First-principles data

[PBE+SOC] hexagonal In2CuSn3 (space group P6_3/mmc, No. 194) (remark: doubtful): DOS within ~0.4 eV of EF = 0.493 states/eV per atom
[PBE+D3(BJ)] rhombohedral Ta2SSe3 (space group R3m, No. 160), -3% biaxial strain in the (0001) plane: DOS within ~0.4 eV of EF = 0.634 states/eV per atom, E_strain = 26.37 meV atom⁻¹, mean in-plane normal stress in the tension-positive convention = -6.958 GPa
[GGA-PBEsol] Sc3B5As8 (space group Pm), on the lattice of Al3B5As8: DOS within ~0.4 eV of EF = 0.341 states/eV per atom
[r²SCAN] cubic MnGa4 (space group Im-3m, No. 229), +2.4% biaxial strain in the (001) plane, other dimensions held (remark: doubtful): DOS within ~0.4 eV of EF = 0.253 states/eV per atom, E_strain = 12.26 meV atom⁻¹
[GGA-PBEsol] Nb5C6 (space group P63/mcm): DOS within ~0.4 eV of EF = 0.344 states/eV per atom
[r²SCAN] rhombohedral Mn2SSe (space group R-3m, No. 166), no spin: DOS within ~0.4 eV of EF = 0.942 states/eV per atom
[GGA-PBEsol] rhombohedral Mo6FeSe8 (space group R-3, No. 148): DOS within ~0.4 eV of EF = 0.612 states/eV per atom, spin polarization near the Fermi level = -17.28 %, maximum atom-resolved spin moment = 2.993 μB
[r2SCAN+SOC] Ta2NbC3 (space group C2/m): DOS within ~0.4 eV of EF = 0.300 states/eV per atom
[GGA-PBEsol] trigonal SnSi2 (space group P3m1, No. 156), -2.4% biaxial strain in the (0001) plane: DOS within ~0.4 eV of EF = 0.204 states/eV per atom
[LDA] HfZrTi2Si8 (space group Cm), at 6 GPa: DOS within ~0.4 eV of EF = 0.265 states/eV per atom
[r2SCAN+D3(BJ)] orthorhombic NbMo3S8 (space group Pmm2, No. 25), +2.4% biaxial strain in the (010) plane: DOS within ~0.4 eV of EF = 0.214 states/eV per atom, E_strain = 16.66 meV atom⁻¹, mean in-plane normal stress in the tension-positive convention = 6.154 GPa
[GGA-PBEsol] LiPtGaCl6 (space group P-31c) (remark: doubtful: a missing or small moment may come from starting with too little spin, or none): DOS within ~0.4 eV of EF = 0.433 states/eV per atom
[r2SCAN+rVV10] tetragonal MnN (space group I4/mmm, No. 139): DOS within ~0.4 eV of EF = 0.297 states/eV per atom, maximum atom-resolved spin moment = 3.407 μB [expt.: MnN (θ, tetragonally distorted rocksalt, I4/mmm): ordered moment 3.3 μB (for Mn, 298 K, neutron powder diffraction)]
[TPSS] monoclinic Hf3SnSe8 (space group C2/m, No. 12): DOS within ~0.4 eV of EF = 0.217 states/eV per atom
[GFN1-xTB (tight binding)] monoclinic Ge3Si2C (space group Cm, No. 8), +3% shear strain between [001] and [010] (remark: doubtful: the cells may differ in a second way, such as a distortion that only some of them made, so their differences needn't come from the stated change): DOS within ~0.4 eV of EF = 0.111 states/eV per atom, E_strain = 1.071 meV atom⁻¹
[TPSS] monoclinic V2WTiO8 (space group Pm, No. 6), on the lattice of Nb2WTiO8: DOS within ~0.4 eV of EF = 0.313 states/eV per atom, spin polarization near the Fermi level = 73.17 %, maximum atom-resolved spin moment = 1.693 μB
[LDA] monoclinic Sn6C5 (space group C2/m, No. 12), +6.75% shear strain between [010] and [001]: DOS within ~0.4 eV of EF = 0.296 states/eV per atom
[GGA-PBEsol] monoclinic La2PbSnS6 (space group P2_1/c, No. 14), -2.4% uniaxial strain along [100]: DOS within ~0.4 eV of EF = 0.217 states/eV per atom, E_strain = 2.119 meV atom⁻¹, σ (uniaxial, tension positive) = -1.126 GPa
[GGA-PBEsol] monoclinic HfWO4 (space group Pc, No. 7) (remark: doubtful: the average over energy may be far from the value at the Fermi level itself, and can even change the other way): DOS within ~0.4 eV of EF = 0.341 states/eV per atom
[GGA-PBE] LiZnC12 (space group P6/mmm): DOS within ~0.4 eV of EF = 0.133 states/eV per atom
[PBE+D3(BJ)] trigonal W3SnSSe7 (space group P3m1, No. 156), -2.4% biaxial strain in the (0001) plane, other dimensions held: DOS within ~0.4 eV of EF = 0.185 states/eV per atom, E_strain = 16.26 meV atom⁻¹, mean in-plane normal stress in the tension-positive convention = -5.312 GPa
[PBE+D3(BJ)+SOC] AuAg9InSn (space group P4mm): DOS within ~0.4 eV of EF = 0.296 states/eV per atom
[WC] hexagonal Laves phase NbFe2, +2% biaxial strain in the (0001) plane, other dimensions held: DOS within ~0.4 eV of EF = 1.413 states/eV per atom, spin polarization near the Fermi level = -5.30 %, maximum atom-resolved spin moment = 1.458 μB
[GGA-PBE] Sn8C7Ge (space group P3m1): DOS within ~0.4 eV of EF = 0.131 states/eV per atom
[GGA-PBE] monoclinic ZrSc5N6 (space group C2/m, No. 12): DOS within ~0.4 eV of EF = 0.127 states/eV per atom
[GGA-PBEsol] orthorhombic Ca3Zn4As4 (space group Immm, No. 71), at 5 GPa: DOS within ~0.4 eV of EF = 0.179 states/eV per atom
[TPSS] Mo3Sb7 (space group Im-3m), +1% uniaxial strain along [111]: DOS within ~0.4 eV of EF = 0.835 states/eV per atom
[GGA-PBEsol] TiHfCo2Si2 (space group P21/m): DOS within ~0.4 eV of EF = 0.755 states/eV per atom
[LDA] cubic Pt3Al7 (space group Im-3m, No. 229), -3% biaxial strain in the (110) plane: DOS within ~0.4 eV of EF = 0.250 states/eV per atom, mean in-plane normal stress in the tension-positive convention = -7.407 GPa
[GGA-PBE] tetragonal WReO6 (space group P4/mmm, No. 123) (remark: doubtful): DOS within ~0.4 eV of EF = 0.167 states/eV per atom
[rSCAN] Co2Al13Cd (space group Amm2), +1% biaxial strain in the (001) plane: DOS within ~0.4 eV of EF = 0.415 states/eV per atom
[r2SCAN+rVV10] alpha-SnO, started as P4/nmm: DOS within ~0.4 eV of EF = 0.044 states/eV per atom, energy relative to the Cmce phase (form 1) = -148.5 meV atom⁻¹